| crystal | case | method | remark | ground-state q_Bader(Si) [e] | final-state Bader charge of Si, including the core-hole charge [e] | Bader electrons gained by the adsorbate upon core-hole creation (overestimates the charge transfer) |
|---|---|---|---|---|---|---|
| bare Si(100), with buckled dimers (p(2×2)) | Si atom (in Cl5Si2; bonded to 2 Cl and Si, and to Si of the surface) of reacted Si2Cl6 (split into Cl5Si2 (on Si) and Cl (on Si)), coverage 0.85 per nm² | r2SCAN on r2SCAN+rVV10 geometries | other products may be lower | 1.31 | 0.35 | 0.61 |
| hydroxylated α-cristobalite SiO₂(101) (single silanols, 4.9 OH/nm²) | Si atom (in C3H9O3Si; bonded to 3 C, and to O of the surface) of the adsorbed product of the step O-SiMe3* + O3 → O-SiMe2(CH2-OOOH)* (earlier: SiMe3(NMe2) binds at O-H and loses NMe2 as HNMe2), at a coverage of 0.61/nm² | r2SCAN on r2SCAN+rVV10 geometries | the product may have lower forms | 2.90 | 2.19 | 0.20 |